First-principles data

| Formula | Space group | Theory | Remark | Formation enthalpy [eV per atom] |
|---|---|---|---|---|
| B7N3Sb2As2 | P1, triclinic | PBEsol | - | 0.2 |
| NbPtCu4 | F-43m, cubic | r2SCAN | - | -0.2 |
| ordered Cd0.4Zn0.6Te | I-4m2, tetragonal | WC | - | -0.3 |
| MgMn2Cl6 | C2/m, monoclinic | r2SCAN | not the ground state; doubtful: it includes the strain energy of another functional's geometry | -1.8 |